| crystal | functional | Φ<sub>Bn</sub> [eV] |
|---|---|---|
| Pd(111)/LaOCl(001) | r2SCAN+rVV10 with HSE06 band edges | 2.23 |